We ran DLPNO-CCSD(T)/CBS//B3LYP-D4 plus ωB97M-V/SMD solvation on the aqueous-phase reaction between HF and SiH$_2$(GeH$_3$)$_2$ forming SiHF(GeH$_3$)$_2$ and H$_2$ (1 M in pure H2O, no dissociation, no explicit solvent waters) (remark: checked against only a few measurements; the continuum hydrates HF too weakly) and found that its Gibbs energy of reaction at 25 °C is -74.5 kJ/mol. We ran DLPNO-CCSD(T)/CBS//B3LYP-D4 plus ωB97M-V/SMD solvation on the aqueous reaction HF + GeF3(GeH3) → GeF4 + GeH4 (undissociated molecules at 1 mol/L in pure water, no explicit solvent) (remark: checked against only a few measurements; the continuum hydrates HF too weakly) and found that its Gibbs energy of reaction at 25 °C is 35.5 kJ/mol. We ran LC-ωPBE-D3(BJ)/SMD//B3LYP-D4 on the aqueous reaction HCl + Hf(OH)3(OAl(OH)2(H2O)) → Al(OH)3(H2O) + HfCl(OH)3 (undissociated molecules at 1 mol/L in pure water, no explicit solvent) (remark: checked against only a few measurements) and found that its Gibbs energy of reaction at 25 °C is -26.3 kJ/mol. When the aqueous reaction H14F2Si10 (SMILES F[Si]1(F)[SiH]2[SiH2][SiH]3[SiH2][SiH]([SiH2]2)[SiH2][SiH]1[SiH2]3) + H2O2 → H14F2OSi10 (SMILES F[Si]1(F)O[SiH]2[SiH2][SiH]3[SiH2][SiH]([SiH2]2)[SiH2][SiH]1[SiH2]3) + H2O (undissociated molecules at 1 mol/L in pure water, no explicit solvent) is calculated with ωB97M-V/C-PCM//B3LYP-D4 (remark: checked against only a few measurements), the Gibbs energy of reaction at 25 °C is -521.2 kJ/mol. We ran ωB97M-V/SMD//B3LYP-D4 on the aqueous-phase reaction between H$_2$O and Si(OH)$_3$(CH$_2$SiH$_3$) forming SiH$_3$(CH$_3$) and Si(OH)$_4$ (1 M in pure H2O, no dissociation, no explicit solvent waters) (remark: checked against only a few measurements) and found that its Gibbs energy of reaction at 25 °C is -95.7 kJ/mol and its electronic energy of reaction is -82.9 kJ/mol. We ran LC-ωPBE-D3(BJ)/SMD//B3LYP-D4 on the aqueous-phase reaction between H$_2$O and SiH(GeH$_3$)(SiH$_3$)$_2$ forming SiH(OH)(GeH$_3$)(SiH$_3$) and SiH$_4$ (1 M in pure H2O, no dissociation, no explicit solvent waters) (remark: checked against only a few measurements) and found that its Gibbs energy of reaction at 25 °C is -47.0 kJ/mol. We ran DLPNO-CCSD(T)/CBS//B3LYP-D4 plus ωB97M-V/SMD solvation on the transformation of H$_2$SO$_4$ + Ge(OH)$_3$(OSiH$_3$) into S(O)$_2$(OH)(OGe(OH)$_3$) + SiH$_3$(OH) with H2O as the solvent (1 M in pure H2O, no dissociation, no explicit solvent waters) (remark: checked against only a few measurements) and found that its Gibbs energy of reaction at 25 °C is 7.0 kJ/mol. We ran DLPNO-CCSD(T)/CBS//B3LYP-D4 plus ωB97M-V/SMD solvation on the aqueous reaction H2O + InCl2(NH2)(H2O) → NH3 + InCl2(OH)(H2O) (undissociated molecules at 1 mol/L in pure water, no explicit solvent) (remark: checked against only a few measurements) and found that its Gibbs energy of reaction at 25 °C is 43.3 kJ/mol. When the aqueous-phase reaction between HF and Si(NH$_2$)(OSiH$_3$)$_2$(NHSiH$_3$) forming SiH$_3$(NH$_2$) and SiF(NH$_2$)(OSiH$_3$)$_2$ (1 M in pure H2O, no dissociation, no explicit solvent waters) is calculated with DLPNO-CCSD(T)/CBS//B3LYP-D4 plus ωB97M-V/SMD solvation (remark: checked against only a few measurements; the continuum hydrates HF too weakly), the Gibbs energy of reaction at 25 °C is -72.2 kJ/mol. When the aqueous-phase reaction between H$_2$O and GeCl(OH)$_2$(OGeH$_3$) forming GeH$_3$(OH) and GeCl(OH)$_3$ (1 M in pure H2O, no dissociation, no explicit solvent waters) is calculated with ωB97M-V/SMD//B3LYP-D4 (remark: checked against only a few measurements), the Gibbs energy of reaction at 25 °C is -1.9 kJ/mol and the electronic energy of reaction is 14.9 kJ/mol. When the aqueous-phase reaction between H$_2$O and Si(OH)$_3$(CH$_2$OH) forming CH$_3$OH and Si(OH)$_4$ (1 M in pure H2O, no dissociation, no explicit solvent waters) is calculated with LC-ωPBE-D3(BJ)/SMD//B3LYP-D4 (remark: checked against only a few measurements), the Gibbs energy of reaction at 25 °C is -114.7 kJ/mol. When the aqueous-phase reaction between Si(OH)$_2$(OSiH$_3$)(CH$_2$CH$_2$CH$_3$) and HF forming SiF(OH)$_2$(CH$_2$CH$_2$CH$_3$) and SiH$_3$(OH) (1 M in pure H2O, no dissociation, no explicit solvent waters) is calculated with ωB97M-V/C-PCM//B3LYP-D4 (remark: checked against only a few measurements), the Gibbs energy of reaction at 25 °C is -29.7 kJ/mol. When the aqueous reaction HF + H16GeSi9 (SMILES [SiH2]1[SiH]2[SiH2][SiH]3[SiH2][SiH]1[SiH2][GeH]([SiH2]2)[SiH2]3) → H17FGeSi9 (SMILES [F][GeH]1[SiH2][SiH]2[SiH2][SiH]([SiH3])[SiH2][SiH]([SiH2]2)[SiH2]1) (undissociated molecules at 1 mol/L in pure water, no explicit solvent) is calculated with PBE0-D3(BJ)/SMD//B3LYP-D4 (remark: checked against only a few measurements; the continuum hydrates HF too weakly), the Gibbs energy of reaction at 25 °C is 24.4 kJ/mol. When the aqueous-phase reaction between Si(CH$_3$)(OSiH$_3$)$_3$ and H$_2$O forming CH$_4$ and Si(OH)(OSiH$_3$)$_3$ (1 M in pure H2O, no dissociation, no explicit solvent waters) is calculated with PBE0-D3(BJ)/SMD//B3LYP-D4 (remark: checked against only a few measurements), the Gibbs energy of reaction at 25 °C is -88.9 kJ/mol. We ran r2SCAN-D4/SMD//B3LYP-D4 on the reaction of Ti(OH)$_3$(OSi(OH)$_3$) with H$_2$O in water to yield Si(OH)$_4$ and Ti(OH)$_4$ (1 M in pure H2O, no dissociation, no explicit solvent waters) (remark: checked against only a few measurements) and found that its Gibbs energy of reaction at 25 °C is 3.7 kJ/mol. When the aqueous reaction H2O2 + GeH2F(GeH3) → H2O + GeHF(OH)(GeH3) (undissociated molecules at 1 mol/L in pure water, no explicit solvent) is calculated with ωB97M-V/SMD//B3LYP-D4 (remark: checked against only a few measurements), the Gibbs energy of reaction at 25 °C is -375.8 kJ/mol and the electronic energy of reaction is -395.1 kJ/mol.